DFT results

Crystal & Space group & Method & Remark & Result \\
\hline
In(101) deposited on YScO3(001) & - & r2SCAN+rVV10 with HSE06 band edges & this method failed a lab check: a barrier's change between two metals on one substrate & electron injection barrier 2.93 eV; hole injection barrier 3.37 eV \\
KF(100)/Sr3SiO(010) junction & - & r2SCAN+rVV10 & - & work of separation 0.537 J m-2; closest atomic contact across the interface 2.41 Å; interface dipole barrier -1.78 eV \\
ZnIn2Se4(100) on top of InP(100) & - & r2SCAN+rVV10 with HSE06 band edges & - & valence band offset of ZnIn2Se4 with respect to InP -0.281 eV; conduction band offset of ZnIn2Se4 with respect to InP 0.153 eV \\
TiPbCa2O6 & P21/c & r2SCAN & - & cell volume per atom 12 A^3/atom \\